Simulation summary

With PBEsol+DMFT, we obtain for tin replacing chromium in MnZnCr₄S₈ in I4̄m2 (on 1 of 8 sublattice sites) a maximum long-time d-shell magnetic moment in the paramagnetic phase of 4.709 Bohr magnetons and a largest unscreened (instantaneous) d-shell local moment of 4.742 Bohr magnetons. With PBEsol+DMFT, we obtain for Y₂Ni₂Se in R3̄m a maximum long-time d-shell magnetic moment in the paramagnetic phase of 0.101 Bohr magnetons, a largest unscreened (instantaneous) d-shell local moment of 1.006 Bohr magnetons and a quasiparticle mass enhancement of 1.299. Calculations on MoPt2Si3 in Pmc21 with PBEsol+DMFT yield a maximum long-time d-shell magnetic moment in the paramagnetic phase of 0.062 Bohr magnetons and a largest unscreened (instantaneous) d-shell local moment of 1.678 Bohr magnetons. With PBEsol+DMFT, we obtain for the Ti₂NbZn₃(110) surface in P4/mmm (film thickness 4.0 Å) a maximum long-time d-shell magnetic moment in the paramagnetic phase of 0.912 Bohr magnetons, a largest unscreened (instantaneous) d-shell local moment of 1.908 Bohr magnetons and a quasiparticle mass enhancement of 1.888.